First-principles data

NaMn2O3 (space group No. 166) by PBE+U → formation energy from the elements -1.83 eV atom⁻¹